Calculated properties

At the PBE level, GaAl4InN6 (space group P1) (remark: doubtful: it includes the strain energy of another functional's geometry) shows an energy of mixing ΔE_mix (reference states: InGa5N6 and InAl5N6, both in space group R3) of -7.095 meV per atom.